Calculated properties

c-elemental silicon, complex formed by a substitutional Se dopant and a substitutional Au dopant (SeSi–AuSi), charge +1, spin 1, about C3v symmetry, nucleus: Si with 4 Si at 2.33 to 2.36 Å, 3.74 Å from the atom with the most spin, mean of 3 alike by r2SCAN on HSE06 geometries (remark: the ground state is unsure; the isotropic part lacks core polarization) → ²⁹Si isotropic hyperfine coupling constant 2.26 MHz, A_dip(²⁹Si) (A∥ = A_iso + 2A_dip) -0.47 MHz
bare Ir(111) surface, ordered monolayer of the thiol C6H5F9S (R-SH → RS* + ½ H2, R = 1H,1H,2H,2H-perfluorohexyl), molecules packed at 2.62 per nm², 1 to a cell by optB88-vdW on rev-vdW-DF2 geometries (remark: not checked against measurements; a thicker slab probably binds a little more strongly) → energy change per molecule on reaction of the gas with the uncoated surface (negative if energy is released) -2.39 eV
H_i defect in amorphous In-Mg oxide, cation ratio In:Mg = 5:1 by HSE06 (relaxed in HSE06) (remark: a learned potential made the glass; not checked against measurements; the RPA puts such levels lower in energy; some of its traps are shallow in r2SCAN, and may ionise in a larger cell) → standard deviation over samples of the +1/-1 occupancy level, each charge at its most stable site 0.14 eV
amorphous In-Zn-O with In:Zn = 1:2, O atom (bonded to 2 In and 2 Zn; 2.83 Å from the defect) at interstitial H (charge -1; as a hydroxyl; nearest metals In at 2.5 Å, In at 2.6 Å, In at 2.8 Å, In at 2.9 Å and In at 3.3 Å) by r²SCAN (remark: not checked against measurements; a learned potential made the glass; metals trap two of the electrons, and in HSE06 such forms are almost never as stable as charge +1; includes a lasting rearrangement of the glass; without the cell's charged background, about 0.2 eV higher per unit of positive charge; with the core hole its sign may differ) → initial-state O 1s core-level binding energy shift relative to the O average in the defect-free film 0.34 eV, O 1s BE shift (initial state only, same atom, defective minus pristine) 0.02 eV
gaseous RuI(CO), name: carbonyliodoruthenium by binary-encounter-Bethe (BEB) theory on G0W0 levels//ωB97X-D3(BJ) (remark: not checked against measurements; a ground state's spin is unsure) → total electron impact ionisation cross-section at 10 eV 0.625 Å², total electron impact ionisation cross-section at 12 eV 2.09 Å², total electron impact ionisation cross-section at 15 eV 4.38 Å², total electron impact ionisation cross-section at 20 eV 7.48 Å², total electron impact ionisation cross-section at 30 eV 11.5 Å², total electron impact ionisation cross-section at 50 eV 14.2 Å²
MoSi2 (space group I4/mmm), dissolved Os, rich limits set by the pure elements or spontaneous vacancies, ignoring other compounds by PBEsol on r2SCAN geometries (remark: the same calculation in r2SCAN missed its lab check; may not be converged with the cell's size; this route is in doubt) → equilibrium E_a for Mo-vacancy-assisted diffusion from the ground-state site, Mo-rich 9.87 eV, equilibrium activation energy for diffusion by the Mo vacancy mechanism, relative to its most stable site (Si-rich limit) 8.07 eV
SiFI* → SiF* + I* on Si/Ti-terminated Ti5Si3(0001) by harmonic transition-state theory on RPBE//rev-vdW-DF2 (remark: the program warned about an electronic state; the barrier may be far too high, as the top wasn't joined to the reactant; no saddle, as the path falls straight to the products) → log10 of the forward rate constant in s⁻¹ at 200 °C 5.2, log10 of the forward rate constant in s⁻¹ at 300 °C 6.5, log10 of the forward rate constant in s⁻¹ at 400 °C 7.4, log₁₀(k_−1/s⁻¹), reverse step, per site with θ = 1 for each reacting adsorbate, T = 300 °C -1.3
amorphous InGaZnO4 (cooled at 3 K/ps), O atom (neighbours Ga at 1.83 Å (which has 4 O), Zn at 2.11 Å (5 O), In at 2.24 Å (6 O), In at 2.33 Å (6 O)), defect-free, quenched sample 6, 1 eV broadening, energy scale calibrated to ZnO's measured peak by LAK with a full core hole on r2SCAN geometries (remark: not checked against measurements; a learned potential made the glass) → O K-edge XANES peak height (absolute cross section, peak 1 of 3) 1.22 Mb, O K-edge absorption cross section at the 2nd of 3 peaks 0.91 Mb, maximum cross-section of the 3rd of 3 peaks in the O K-edge absorption spectrum 0.30 Mb
reaction AlH2(iPr-amd)* → AlH2* + iPr-amd* on Al-terminated NiAl(100), iPr-amd: N,N'-diisopropylacetamidinate by rev-vdW-DF2 (remark: this method missed its lab check; the barrier may be far too high, as the path may not begin at the reactant's lowest pose) → reaction barrier measured from the adsorbed reactant 0.60 eV, E_TS − E(gas-phase reactant) -2.44 eV
a-In-Ga-Zn-O (In:Ga:Zn = 4:1:1) containing an O_i defect, site whose q = 0 relaxed structure is a peroxide, cation distances 2.01 Å (Zn), 2.21 Å (In) and 2.65 Å (In) for one O, 2.20 and 2.26 Å (both In) for the other, n-type limit with E_F at the CBM, ½O2 reservoir by r²SCAN (remark: a learned potential made the glass; not checked against measurements, and a related check on crystals missed; a single hole may be bound too weakly; one site in one model; includes a lasting rearrangement of the glass) → formation energy in charge state -1 0.17 eV
attack of aqueous F⁻, accompanied by NH4⁺, that breaks the Si–Si bond of the Si cluster model Si(SiH3)2F-SiH3, 3 extra explicit H2O, [preassociated etchant] = 1 M, associative mechanism by B3LYP-D4/C-PCM (remark: this method missed its lab check; B3LYP-D4 and ωB97M-V disagree, so the saddle may be misplaced) → free energy difference at 25 °C between the two points that fix the ωB97M-V barrier (upper minus lower) 105.8 kJ mol⁻¹
F⁻-assisted reaction SiF3-OSi(OH)3 + H2O (aq, Si-O cleavage, SiO2 cluster model), 3 added explicit waters, c(etchant) = 1 mol/L, along the associative path by PBE0-D3(BJ)/SMD//B3LYP-D4 (remark: this method missed its lab check) → ΔG(separated reactants → reactant complex) at 25 °C -1.0 kJ mol⁻¹, Gibbs energy change from the separated reactants to the first intermediate (adduct) at 25 °C -29.4 kJ mol⁻¹, Gibbs energy of the Si–O bond-forming transition state (TS2) at 25 °C measured from the reactants at infinite separation 6.9 kJ mol⁻¹, relative free energy at 25 °C of the adduct formed as the second intermediate, with the sum of the isolated reactants set to zero -0.9 kJ mol⁻¹, free energy of the H-transfer transition state TS3 relative to the isolated reactants at 25 °C 15.2 kJ mol⁻¹, ΔG(INT3, adduct) vs. separated reactants at 25 °C 16.1 kJ mol⁻¹
cobalt disilicide (space group Fm-3m, no. 225), one excess Ge atom, having replaced one Co by kick-out, that Co pushed off its site by LAK + defect scattering theory (remark: not checked against measurements; less reliable, as a host atom has left its site; probably only metastable against splitting into two defects) → residual resistivity per atomic percent in the dilute limit 16.5 μΩ cm per at.%
cubic indium sesquioxide, As substitutional on O (AsO), overall spin moment 0 μB when the defect charge is +3, 1 μB when it is +2, metastable arrangement when it is +3 by HISS (remark: it has rearranged away from the named sites; a lower electronic state was found; one charge is never the lowest (negative U); one vibration describes it poorly; from an extrapolated curve; such values missed their lab check) → HR factor, q = +2, starting at the q = +3 geometry 54
tantalum trialuminide (space group I4/mmm, no. 139), complex formed by an Al-site vacancy and the O interstitial (V_Al–O_i), Al vacancy at Wyckoff 2b, D0_22 structure by r2SCAN + defect scattering theory (remark: not checked against measurements; only the initial slope, as a whole at.% may add far less; spin-orbit coupling would change it; probably only metastable against splitting into two defects) → direction-averaged residual resistivity per atomic percent in the dilute limit 281 μΩ cm per at.%, dρ_0,a/dc (c → 0) 286 μΩ cm per at.%, c-axis residual resistivity per atomic percent in the dilute limit 271 μΩ cm per at.%
alpha-aluminium oxide (space group R-3c, no. 167), N interstitial (N_i), overall spin moment 1 μB when the defect charge is 0, 0 μB when it is -1, metastable arrangement when it is -1 by HISS (remark: such barriers missed their lab check, and real ones can be far lower) → classical electron trapping barrier from configuration-coordinate potential energy curves, defect charge 0 before capture 1.53 eV, non-radiative electron-capture barrier by Marcus theory, starting from charge state 0 1.45 eV, Marcus barrier for hole capture in charge state -1 1.12 eV
hafnon (hafnium(IV) silicate), complex formed by a Ti substitutional on Hf and a F substitutional on O (TiHf–FO), charge 0, spin 1/2, about Cs symmetry, nucleus: Si with 4 O at 1.62 to 1.63 Å, 3.45 Å from the atom with the most spin by HSE06 (remark: the isotropic part lacks core polarization) → ²⁹Si isotropic hyperfine coupling constant -5.48 MHz, A_dip(²⁹Si) (A∥ = A_iso + 2A_dip) -0.67 MHz
the reaction AlH(CH3)2* → AlH(CH3)* + CH3* on Al-terminated RuAl(100) precovered with 5.6 Cl per nm², 1.07 nm² cell by r2SCAN+rVV10//rev-vdW-DF2 (remark: this method puts whole depositions too far uphill; the search may have missed a lower arrangement of the layer) → Δ_rE for separately adsorbed species 0.25 eV
MoF6 adsorbed on a free monolayer of WS2, coverage 0.72 per nm², intact by rev-vdW-DF2//r2SCAN+rVV10 (remark: not checked against measurements; the gap nearly closes, so it's sensitive to the cell and method) → adsorption energy, defined as E(adsorbate/surface) − E(surface) − E(free adsorbate) -0.29 eV
nucleophilic cleavage by F⁻ of the Si–N bond in the Si(NH2)2(OH)-NHSiH3 cluster model of Si3N4 in aqueous media, 4 added explicit waters, c(etchant) = 1 mol/L, along the associative path by PBE0-D3(BJ)/SMD//B3LYP-D4 (remark: this method missed its lab check) → ΔG(separated reactants → reactant complex) at 25 °C 6.0 kJ mol⁻¹, ΔG_TS1 relative to the sum of the isolated reactants (Si–F bond making, T = 25 °C) 46.7 kJ mol⁻¹, Gibbs energy change from the separated reactants to the first intermediate (adduct) at 25 °C 27.7 kJ mol⁻¹, Gibbs free energy of the second transition state (H transfer) relative to the separated reactants at 25 °C 55.4 kJ mol⁻¹, relative free energy at 25 °C of the adduct formed as the second intermediate, with the sum of the isolated reactants set to zero 54.6 kJ mol⁻¹, relative Gibbs energy of the post-reaction complex (25 °C, separated reactants as zero) 1.0 kJ mol⁻¹
InP(110) (clean surface), surface In atom (bonded to 3 P, and to N of the adsorbate; 0.3 Å below the adsorbate-free surface's top heavy atom) beside intact adsorbed SiMe2(NMe2)2, surface concentration Γ = 0.68 nm⁻² by PBEsol ΔSCF on r2SCAN+rVV10 geometries (remark: its lab check passed, but had no case like this) → In 3d5/2 relative binding energy (substrate line set to zero) 0.03 eV
gas-phase protolysis Pt(MeCp)(CH3)(NH2)2 + NH3 → Pt(MeCp)(NH2)3 + CH4 by PBE0-D3(BJ)//ωB97X-D3(BJ) (remark: the same calculation in ωB97M-V missed its lab check on activation energies) → activation enthalpy ΔH‡ at 298 K for the singlet pathway from isolated reactants 179.2 kJ mol⁻¹
gaseous MgCp2(NH3), name: amminebis(cyclopentadienyl)magnesium by B2GP-PLYP-D3(BJ)//ωB97X-D3(BJ) (remark: not checked against measurements) → IE_v 7.37 eV, adiabatic IP 7.15 eV
4H-SiC(000-1), with one H on each top C atom, after adsorbing 6.1 HCl per nm², 0.98 nm² cell by HSE06//r2SCAN+rVV10 (remark: a rebuilt layer, which a real surface needn't reach; on the hexagonally stacked one of this polytype's two terraces; r2SCAN+rVV10 missed its lab check on level shifts) → modification-induced vacuum level shift, measured against the potential deep inside the slab 1.49 eV